Calculated properties

r²SCAN on HSE06 geometries predicts that the Y–N complex (Y(Al)–Nᵢ) in AlN (charge +2, spin 1/2, about C1 symmetry, nucleus: N with 4 Al at 1.86 to 1.89 Å, 2.69 Å from the atom with the most spin) (remark: in a test radical the isotropic part was over 25% off the all-electron value) has an isotropic part of the nitrogen-14 hyperfine tensor of 9.51 MHz and a ¹⁴N dipolar HFCC A_dip (A∥ = A_iso + 2A_dip) of 3.03 MHz.